Calculated properties

- polar o-phase (Pca21) HfO<sub>2</sub> (111) film with 6 layers of metal ions and vacuum on both sides, P along c, 1 × (+OH⁻ positive face, +H⁺ negative face), 2 Gd-for-Hf substitution and 1 V_O per 45 Å² surface cell, dopants in the inner middle layers: r2SCAN on r2SCAN+rVV10 geometries (remark: not checked against measurements; the doped film is only metastable) solution energy (taking up bixbyite Gd2O3 and giving off monoclinic HfO2) 0.294 eV per Gd